Task: estimate the DFT-PBEsol result for HfGe3O8 (P-42m).
Answer: mean atomic volume 10.0 Å³/atom

Task: estimate the DFT (LDA) result for KTlTeCl6 (P4_2/mmc) (under 1.5 GPa).
Answer: mean atomic volume 24.6 Å³/atom